L10 FePd (space group No. 123), at p = 7.5 GPa | r2SCAN meta-GGA (remark: without LO-TO splitting) | top zone-centre optical mode 270 cm-1
Mg1 N2 Sn1 (space group No. 156) | SevenNet-l3i5 (machine-learned potential) (remark: without LO-TO splitting) | top zone-centre optical mode 600 cm-1
MgGaAlSe4 (space group I-4) | r2SCAN meta-GGA (remark: without LO-TO splitting) | top zone-centre optical mode 364 cm-1
Mg1 Pd2 Sr2 (space group No. 15) | MACE-MPA-0 (machine-learned potential) (remark: without LO-TO splitting) | top zone-centre optical mode 230 cm-1